Simulation summary

ScAu$_2$Sb [No. 123] by PET-OMAD-S (machine-learned potential) → G$_H$ 26.93 GPa, E$_{Hill}$ 74.76 GPa, C$_{11}$ 138.5 GPa, C$_{12}$ 96.74 GPa, C$_{13}$ 99.39 GPa, C$_{33}$ 133.8 GPa
Ca$_3$MgTe$_4$ [No. 221] by PBEsol → atomic volume 30.1 Å^3/atom
Ca$_2$Pd$_2$Sn [No. 71] by MACE-MPA-0 (machine-learned potential) → lowest Γ-point phonon frequency excluding acoustic modes (imaginary reported as negative) 49.92 cm⁻¹
TaV$_3$Pt$_4$Al$_4$ [No. 215] by HSE06 → density 9.960 g/cm3, average nearest-neighbor distance ⟨d$_{NN}$⟩ 2.536 Å, unit cell dimension a 5.884 Å, average distance from Ta to its 4 nearest neighbors 2.583 Å, average distance from V to its 4 nearest neighbors 2.536 Å
Cu$_3$Co$_4$Ge$_2$ [No. 164] by PET-OMat-S (machine-learned potential) → incompressibility 168 GPa
Ni$_2$PtMn [No. 123] by r2SCAN+SOC → electronic DOS in a window of about ±0.2 eV centered on the Fermi energy 0.552 states/eV per atom, largest local magnetic moment (spin contribution) 3.762 μ_B, maximum absolute site-resolved orbital moment m$_{orb}$ 0.040 μ_B
HfSn$_2$S$_6$ [No. 162], with the lattice vectors of HfTi$_2$S$_6$ by HSE06+D3(BJ) → computed E$_{gap}$ 1.44 eV
K$_2$HgSnSe$_4$ [No. 121], +1.5% (001) biaxial strain by HSE06 → computed lowest direct bandgap 2.461 eV, elastic strain energy 1.753 meV atom⁻¹, average in-plane stress (tensile positive) 0.611 GPa
Li$_2$NaInCl$_6$ [No. 146] by rSCAN (remark: doubtful: it includes the strain energy of another functional's geometry) → formation energy -1.78 eV per atom
Ta2BP [P63/mmc] by PET-OMAD-S (machine-learned potential) → G$_H$ 138.9 GPa, E$_{Hill}$ 343.1 GPa, C$_{11}$ 341.1 GPa, C$_{12}$ 122.3 GPa, C$_{13}$ 156.5 GPa, C$_{33}$ 405.8 GPa
Na$_4$H$_4$TeS$_3$ [No. 8] by MACE-MPA-0+D3(BJ) (machine-learned potential) (remark: without LO-TO splitting) → highest phonon wavenumber at q = 0 (without LO–TO splitting) 4107 cm⁻¹
AlZrIn6 [P4/mmm], on the lattice of MgZrIn6 by PBEsol → electron-phonon resistivity at 300 K 28.9 micro-ohm cm
AgGa3As2Se2 [P-4m2], -1.2% biaxial strain in the (110) plane by HSE06 (remark: without LO-TO splitting) → highest phonon wavenumber at q = 0 (without LO–TO splitting) 283 cm⁻¹
Cs$_5$AgCl$_4$ [No. 139], -1.6% uniaxial strain parallel to [001] by r2SCAN → atomic volume 44.3 Å^3/atom
Cu$_8$Al [No. 139] by GFN1-xTB (tight binding) → atomic volume 14.5 Å^3/atom
MgTiN$_2$ [No. 59] by EV93 (remark: doubtful) → direction-averaged optical dielectric constant 8.728, orientationally averaged refractive index in the long-wavelength limit 2.954